Computed values

melt-quenched amorphous InGaZnO4 (quench rate 3 K/ps), In atom (bonded to 6 O; 3.99 Å from the defect) at interstitial H (charge -1; as H on metal; nearest metals Zn at 1.5 Å, Ga at 2.5 Å, Ga at 2.7 Å, In at 2.9 Å and Ga at 3.0 Å); r²SCAN (remark: such values missed their lab check, which had only other elements; a learned potential made the glass; usually not the lowest form at this charge; includes a lasting rearrangement of the glass); indium-115 quadrupolar coupling C_Q: 161 MHz; ηQ: 0.53
surface product of Ru(tmm)(CO)3 + O-H* → O-Ru(CO)3(tmm·H)* on a-Al2O3 with 7.2 OH sites per square nanometer, H2 adsorbed, 1.11 nm² cell, gas at 10 Pa; transition-state theory on optB88-vdW//r²SCAN+rVV10 (remark: not checked against measurements; one patch of a glass that a learned potential made; the precursor's own reaction is doubtful; the slab has a lower form); log10 of the fractional coverage of physisorbed or chemisorbed intact molecules in equilibrium with the gas at 250 °C, not counting reactions: -7.2
gaseous NiCp(allyl), name: (allyl)(cyclopentadienyl)nickel; B2GP-PLYP-D3(BJ)//ωB97X-D3(BJ) (remark: not checked against measurements); adiabatic ionization energy (AIE) including structural rearrangement of the cation: 7.21 eV; electron affinity (adiabatic): 0.08 eV
vacancy of S in free-standing monolayer MoSSe (Janus 2H); HSE06 (remark: such sites, shapes and spins missed their lab check); spin magnetic moment per supercell, charge state +1: 1 μB; spin magnetic moment per supercell, charge state 0: 0.0 μB
beta-Si3N4 (P6_3/m), C_N–P_Si complex, charge -1, spin 1/2, on the N site with 3 Si at a mean 1.74 Å, about Cs symmetry, nucleus: Si with 4 N at 1.71 to 1.75 Å, 2.91 Å from the atom with the most spin, mean of 2 alike; DD-PBE0 on HSE06 geometries (remark: this charge is never the stable one); Voronoi atomic spin population ρ: 0.009 electrons
gas-phase dissociative electron attachment e⁻ + SnCpMe3 → SnMe3 + Cp⁻; PBE0-D3(BJ)//ωB97X-D3(BJ) (remark: not checked against measurements); thermodynamic threshold energy at 0 K: 0.66 eV
a-GaZnO (Ga:Zn = 1:1), Ga atom (neighbours O at 1.81, 1.81, 1.86 and 1.92 Å; nearest metal Zn at 2.95 Å; 4.54 Å from the defect) at an O vacancy (charge +1; the missing O was bonded to 2 Ga and 1 Zn; nearest metals Ga at 1.7 Å, Ga at 1.9 Å, Zn at 2.6 Å, Zn at 2.8 Å and Ga at 3.3 Å); r²SCAN (remark: not checked against measurements; a learned potential made the glass; it may ionize in a larger cell; this method's Ga and In couplings were 30 to 70% too small in two measured radicals; the isotropic part lacks core polarization; this form is never the stable one in HSE06); A_iso(⁶⁹Ga): 95.0 MHz; ⁶⁹Ga principal hyperfine coupling (smallest in magnitude): 91.0 MHz; principal ⁶⁹Ga hyperfine coupling constant of intermediate magnitude: 92.0 MHz; principal ⁶⁹Ga hyperfine coupling constant of largest magnitude: 103 MHz
isolated neutral P–Ag atom pair, lowest electronic state found, relative to the separate atoms; scalar-relativistic r²SCAN (remark: not checked against measurements); energy relative to the separated atoms at R = 0.25 Å: 7618.8 eV; energy relative to the separated atoms at R = 0.3 Å: 5053.8 eV; energy relative to the separated atoms at R = 0.35 Å: 3516.5 eV; energy relative to the separated atoms at R = 0.4 Å: 2467.9 eV; energy relative to the separated atoms at R = 0.45 Å: 1767.1 eV; energy relative to the separated atoms at R = 0.5 Å: 1298.5 eV
the reaction CHOH* → CH* + OH* on Ir(211); optB88-vdW//rev-vdW-DF2 (remark: the same calculation in rev-vdW-DF2 missed its lab check); forward barrier Ea,fwd, referenced to the adsorbed reactant: 0.87 eV
gaseous MoSCl2⁻, quartet, anion of: dichlorosulfidomolybdenum; PBE0-D3(BJ)//ωB97X-D3(BJ) (remark: the doublet is spin-contaminated, so the true gap may differ much); electronic energy difference E(doublet) − E(quartet): 0.42 eV
pristine RuAl (110) facet, surface Al atom (bonded to 6 Ru and 4 Al, and to Ga of the adsorbate; 0.1 Å below the adsorbate-free surface's top heavy atom) beside intact adsorbed GaEt3, coverage 1.00 per nm²; RPBE ΔSCF on r²SCAN+rVV10 geometries (remark: its lab check passed, but had no case like this; partly dissociated, with a bond stretched by over 18%; at best metastable, as a reacted form is lower); Al 2p3/2 binding energy shift relative to the substrate peak: 0.18 eV
amorphous InGaZnO_x (In/Ga/Zn molar ratio 3/1/1), O atom (bonded to 3 In and 1 Zn; 3.69 Å from the defect) at an O vacancy (charge +2; the missing O was bonded to 2 In and 2 Zn; nearest metals In at 2.2 Å, In at 2.3 Å, Zn at 2.4 Å, Zn at 2.8 Å and Zn at 3.0 Å); LAK on r²SCAN geometries (remark: such values missed their lab check; a learned potential made the glass); nuclear quadrupole coupling constant C_Q of ¹⁷O: -2.06 MHz
gas-phase reaction Ru(C2H5)Cp(CO)2 + cyclo[OSiH2OSiH2OSiH2OSiH2] → Ru(OSiH2OSiH2OSiH2OSiH2CH2CH3)Cp(CO)2, second reactant: a molecular model of a siloxane ring of four Si; surface modeled: silica; transition-state theory with Eckart tunneling on ωB97M-V//ωB97X-D3(BJ) (remark: not checked against measurements; part of the path wasn't followed, so the barrier may be higher); log10(k∞/k_coll) at 100 °C: -39.4; log10(k∞/k_coll) at 200 °C: -32.6; log10(k∞/k_coll) at 300 °C: -28.1; log10(k∞/k_coll) at 400 °C: -25.0
Si(111), with one H on each top Si atom, then modified (added HCl: 2.6 per nm²), recoil ejection of SiCl3 from the surface, kick along the outward normal to the group SiCl3 as a whole, which has 1 Si-Si bond to the surface and whose Si lies 0.82 Å below the highest atom, 1.15 nm² cell at 0 K, one trajectory after a recoil of 4.052 eV; r²SCAN molecular dynamics; restoring force on SiCl3 at 22.79 fs: 1.92 eV/Å; restoring force on SiCl3 at 46.99 fs: 2.08 eV/Å; restoring force on SiCl3 at 77.79 fs: 2.04 eV/Å; restoring force on SiCl3 at 123.99 fs: 1.46 eV/Å
an isolated pair of neutral Nb and Sn atoms, lowest electronic state found, the interaction energy over the bare nuclei's repulsion; scalar-relativistic r²SCAN (remark: not checked against measurements); Coulomb screening function at an internuclear distance of 1.4 Å: 0.00222; Coulomb screening function at an internuclear distance of 1.5 Å: 0.00157; Coulomb screening function at an internuclear distance of 1.6 Å: 0.00109; Coulomb screening function at an internuclear distance of 1.8 Å: 0.000479; Coulomb screening function at an internuclear distance of 2 Å: 0.000123; Coulomb screening function at an internuclear distance of 2.2 Å: -5.57e-05
fluorinated (-111) facet of m-HfO2 (θ_F = 18.3 nm⁻²), Si atom (bonded to N and 3 C) of intact adsorbed SiMe3(NMe2), coverage 0.76 per nm²; r²SCAN+rVV10 (remark: the surface is metastable, as it has a lower form; a bond of the surface opens); Si-N bond distance: 1.85 Å; Si-C bond distance: 1.86 Å; height along the surface normal, measured from the adsorbate-free slab's topmost heavy atom: 3.1 Å
isolated neutral Br–Y atom pair, lowest electronic state found, relative to the separate atoms; scalar-relativistic LDA (remark: not checked against measurements); energy relative to the separated atoms at R = 1.3 Å: 54.04 eV; energy relative to the separated atoms at R = 1.4 Å: 35.62 eV; energy relative to the separated atoms at R = 1.5 Å: 22.45 eV; energy relative to the separated atoms at R = 1.6 Å: 13.35 eV; energy relative to the separated atoms at R = 1.8 Å: 2.619 eV; energy relative to the separated atoms at R = 2 Å: -2.447 eV
bare Ru(0001), reaction SiH2(NEt2)2 → SiH(NEt2)2* + H* (SiH2(NEt2)2 = bis(diethylamino)silane) at a full inhibitor layer of (dimethylamino)trimethylsilane (bound by SiMe3(NMe2) → SiC5H14N* + ½ H2; 1.9 per nm²), 1.57 nm² cell; r²SCAN+rVV10 (remark: the inhibitors move aside, over an unknown barrier); r‡(Si–H) for the reacting atoms: 2.30 Å; r‡(H–Ru) for the reacting atoms: 1.62 Å
isolated neutral Fe–Ba atom pair, lowest electronic state found, relative to the separate atoms; scalar-relativistic CCSD(T) (remark: not checked against measurements); energy relative to the separated atoms at R = 0.4 Å: 4194.2 eV; energy relative to the separated atoms at R = 0.45 Å: 2984.4 eV; energy relative to the separated atoms at R = 0.5 Å: 2127.3 eV; energy relative to the separated atoms at R = 0.6 Å: 1149.7 eV; energy relative to the separated atoms at R = 0.7 Å: 674.3 eV; energy relative to the separated atoms at R = 0.8 Å: 407.6 eV
ZnO, As_Zn, charge +1, no free-carrier scattering, 1e20 defects/cm³; HSE06 (partly with r²SCAN force constants) + T-matrix and Boltzmann transport (remark: the same calculation in r2SCAN missed its lab check on dopants that give free carriers; the defect's scattering is probably a little low; the longest shear waves are probably too slow); average rate of phonon scattering by defects at 0.5 THz: 0.25 ns⁻¹; average rate of phonon scattering by defects at 1 THz: 3.6 ns⁻¹
O(2×1)/Mo(110) with threefold-hollow adsorption at θ_O = 0.5, C atom (in C5MoO5; bonded to O and Mo; one of 3 alike) of reacted Mo(CO)6 (split into C5MoO5 (on Mo and O) and CO (on Mo)), coverage 0.89 per nm²; r²SCAN on r²SCAN+rVV10 geometries (remark: other products may be lower); ground-state Bader charge of C: 0.95 e; atoms-in-molecules (AIM) charge on C with the core vacancy present and its charge counted: 0.30 e; gain in QTAIM electron population of the adsorbate due to the core hole (exaggerates the charge transfer): 0.95; range of initial-state C 1s core-level shifts among like atoms (max − min): 0.37 eV
amorphous In-Ga-Zn oxide (In:Ga:Zn = 4:2:3), O atom (neighbours Zn at 2.02 Å (which has 4 O), Zn at 2.04 Å (5 O), In at 2.09 Å (5 O), In at 2.25 Å (6 O); 3.93 Å from the defect) at interstitial H (charge -1; as H on metal; nearest metals In at 1.8 Å, Ga at 2.3 Å, Ga at 2.7 Å, Zn at 2.8 Å and Zn at 3.0 Å); r²SCAN ΔSCF (remark: not checked against measurements; a learned potential made the glass; usually not the lowest form at this charge; without the cell's charged background, about 0.2 eV higher per unit of positive charge); O 1s BE shift vs. mean O BE of the defect-free film: -0.33 eV
amorphous InGaZnO_x (In/Ga/Zn molar ratio 1/1/4), O atom (bonded to 1 In and 3 Zn at 1.97 to 2.21 Å), defect-free, quenched sample 2; LAK on r²SCAN geometries (remark: such values missed their lab check; a learned potential made the glass); nuclear quadrupole coupling constant C_Q of ¹⁷O: -2.30 MHz
surface reaction SiH4_ads + Br_ads → SiH3_ads + HBr_ads on Si-terminated tetragonal MoSi2(112); rev-vdW-DF2 (remark: this method missed its lab check); reaction barrier referenced to the separately adsorbed reactants: 1.33 eV
formation of SiCl2* and iPr-amd* from SiCl2N(C(CH3)(NCH(CH3)2))(CH(CH3)2)* on the CoSi2(110) surface terminated by Co and Si atoms, iPr-amd: N,N'-diisopropylacetamidinate; RPBE//rev-vdW-DF2 (remark: not checked against measurements); energy of reaction with all species adsorbed separately: -0.74 eV
adsorbate-free Cu(111) surface, ordered monolayer of the alcohol C18H38O (R-OH → RO* + ½ H2, R = octadecyl); rev-vdW-DF2 (remark: not checked against measurements; a small difference, which magnifies errors); reaction energy per additional molecule as coverage goes from 3.64 to 4.55 nm⁻² (negative if favourable): -1.7 eV; reaction energy per additional molecule as coverage goes from 4.55 to 5.21 nm⁻² (negative if favourable): -0.6 eV
one Sr atom on free-standing pristine monolayer 1T-HfSe2; rev-vdW-DF2 on r²SCAN+rVV10 geometries (remark: not checked against measurements; may not be converged); activation energy for penetration of the sheet from the site where it lands: 4.72 eV
second intermediate in Si–O bond cleavage of SiF3-OSiF3 (SiO2 cluster model) by HF in water, 3 further explicit waters, etchant at 1 mol/L, associative path; at this point: adduct; B3LYP-D4/C-PCM; Si–O_LG distance (LG: leaving group): 1.743 Å
OH-terminated amorphous TiO2 (4.1 OH nm⁻²), (dimethylamino)trimethylsilane adsorbed, 1.46 nm² cell, gas at 10 Pa; transition-state theory on HSE06-D3(BJ)//r²SCAN+rVV10 (remark: not checked against measurements; one patch of a glass that a learned potential made); log10 of the fractional coverage of physisorbed or chemisorbed intact molecules in equilibrium with the gas at 250 °C, not counting reactions: -3.8
fragmentation of surface-bound Al(N(CH3)2)3I into Al(N(CH3)2)2I and N(CH3)2 adsorbates on the (111) face of Al3Sc with a mixed aluminum–scandium top layer; harmonic transition-state theory on r²SCAN+rVV10//rev-vdW-DF2 (remark: the same calculation in rev-vdW-DF2 missed its lab check on barriers); log10(kf/s⁻¹) at 200 °C: 7.6; log10(kf/s⁻¹) at 300 °C: 8.7; log10(kf/s⁻¹) at 400 °C: 9.4; 300 °C reverse rate constant per site at unit coverages, log10(k/s⁻¹): 5.6
theta-CuAl2 (I4/mcm), Li on Al's site; r²SCAN (remark: not checked against measurements); relaxation volume ΔV_rel: 0.1 Å3; strain derivative of the formation energy under tensile biaxial strain in the (001) plane: -21 meV/%; dE_f/dε (uniaxial stress ∥ [100], tensile ε > 0): -7 meV/%
reaction IrH(CO)3(g) + e⁻ → Ir(CO)3⁺(g) + H(g) + 2e⁻; CCSD(T)//ωB97X-D3(BJ) (remark: not checked against measurements); thermodynamic threshold energy at 0 K: 11.00 eV